formula  space group  case  functional  remark  result
amorphous Ga2O3  -  Ga atom (bonded to 4 O; 3.77 Å from the defect) at an O vacancy (charge +2; the missing O was bonded to 3 Ga; nearest metals Ga at 1.7 Å, Ga at 2.0 Å, Ga at 2.0 Å, Ga at 3.0 Å and Ga at 3.5 Å)  HSE06 on r2SCAN geometries  such values missed their lab check; a learned potential made the glass; includes a lasting rearrangement of the glass; the sign means little, as η is near 1  gallium-71 quadrupolar coupling C_Q 2.9 MHz
2H-WS2 (P63/mmc) with V on 4.17% of the W sites (7.7×10²⁰ cm⁻³)  -  bulk layered crystal, periodic array of neutral dopants, at the undoped r2SCAN+rVV10 lattice, no spin-orbit coupling  HSE06 on r2SCAN+rVV10 geometries  not checked against measurements  mean energy of the V d level in the conduction band relative to the VBM 2.17 eV; minimum energy E_min of the V d-derived band in the CB (vs. VBM) 2.09 eV; upper edge of the V d level in the conduction band relative to the VBM 2.25 eV; fractional occupancy f of the V d resonance in the conduction band 0.0 %; V-projected weight of the V d resonance in the conduction band 26 %
Mo vacancy on Al/Mo-terminated A15 Mo3Al(100)  -  bulk-terminated, minimum-surface-energy termination  r²SCAN  not checked against measurements; a lower path may exist; may include the magnetism of the slab's underside; uses lower magnetic states in which it wasn't relaxed; this ideal face wouldn't be stable in equilibrium  Vineyard attempt frequency (along the faster of two perpendicular surface axes) 84 THz; magnitude of the saddle's imaginary frequency (along the faster of two perpendicular surface axes) 2.7 THz
metallic rhodium (Rh)  Fm-3m  migration of a substitutional Ta impurity atom into a neighboring V_Rh, jump distance 2.69 Å, fractional displacement (0, 0.5, 0.5)  PBEsol + a wind-force scattering model  the same calculation in r2SCAN missed its lab check; its sign is often wrong in transition metals  electron-wind parameter K = ρZ_wind for I ∥ jump vector, counted negative when the wind drives the atom along the electron flow 100 μΩ-cm